DFT results

1. trigonal WTaSe2Te2 [P3m1], neutral tantalum vacancy defect (Vac_Ta) (next to 3 Se and 3 Te), 36-atom cell, from the pure elements: rVV10 formation energy E_f 2.31 eV
2. trigonal RhLiSe2 [P-3m1], neutral argon interstitial (Ar_i), 36-atom cell, from the pure elements: SCAN formation energy E_f 4.60 eV
3. orthorhombic GaIn3N2As2 [Cmm2], neutral arsenic antisite on the nitrogen site (As_N), 32-atom cell, from the pure elements: SevenNet-0 (machine-learned potential) formation energy E_f -0.71 eV
4. trigonal Al3CuZr3Si2 [P31m], neutral silicon antisite on the aluminum site (Si_Al), 54-atom cell, from the pure elements: r2SCAN formation energy E_f 0.69 eV
5. monoclinic Al4BaSe7 [Pc], neutral selenium self-interstitial (Se_i), 24-atom cell, from the pure elements: MACE-MPA-0 (machine-learned potential) formation energy E_f 1.25 eV
6. YAg5 [F-43m], neutral Y vacancy, 24-atom cell, Ag-rich: r2SCAN formation energy E_f 1.82 eV
7. tetragonal SnCu4Sr2Ge3 [P-4m2], neutral copper vacancy defect (Vac_Cu) (site 2 of 3), 30-atom cell, from the pure elements: r2SCAN formation energy E_f 0.99 eV
8. orthorhombic VTiCSi [Pmm2], neutral carbon self-interstitial (C_i), 32-atom cell, from the pure elements: MACE-MPA-0 (machine-learned potential) formation energy E_f 0.61 eV